First-principles data

Within r2SCAN+rVV10, a zero-bias MIM junction of FE Hf₀.₅Zr₀.₅O₂(111) (Pca2_1) with Ru(0001) on both sides (6 cation planes thick, ordered alloy, hcp Ru strained to fit the film, abrupt single-domain model, polarization counted from cubic fluorite, with Zr in place of all the outermost cations at its top interface, polarized toward the top interface) (remark: not checked against measurements) is found to have a shift of the top interface's electron barrier from the stoichiometric interface's of 0.07 eV.
An O atom (bonded to 2 Ga and 1 Zn at 1.83 to 1.95 Å) in amorphous phase of In-Ga-Zn-O with 1:2:1 cation stoichiometry (defect-free, quenched sample 5) was studied in r2SCAN with semicore states (remark: such values missed their lab check; a learned potential made the glass), where its quadrupole coupling C_Q of ¹⁷O equals 4.68 MHz.
An O atom (bonded to 3 In; 3.86 Å from the defect) at an O vacancy with one H 4.0 Å away (charge -1; as H on metal; the missing O was bonded to 4 In; the metals nearest to the vacant site are In at 1.7 Å, In at 1.9 Å, In at 2.0 Å, Zn at 3.7 Å and Ga at 3.8 Å) in amorphous phase of In-Ga-Zn-O with 4:1:1 cation stoichiometry was studied in r2SCAN (remark: not checked against measurements; a learned potential made the glass; metals trap two of the electrons, and in HSE06 such forms are almost never as stable as charge +1; without the cell's charged background, about 0.2 eV higher per unit of positive charge; with the core hole its sign may differ), where its initial-state O 1s binding-energy shift (relative to its element's mean in the defect-free film) equals -0.19 eV and its initial-state O 1s binding-energy shift (relative to the same atom without the defect) equals 0.05 eV.
interstitial O in amorphous In-Zn-O with an In/Zn atomic ratio of 5/1 (at a site where it rests at charge 0 as a peroxide ion, with O bonded to In at 2.19 Å, In at 2.20 Å, In at 2.64 Å, and O bonded to In at 2.13 Å, In at 2.29 Å) was studied in HSE06 (remark: a learned potential made the glass; not checked against measurements, and a related check on crystals missed; the RPA puts such levels lower in energy; one site in one model; includes a lasting rearrangement of the glass), where its transition level below conduction band (0/-2) equals 0.53 eV.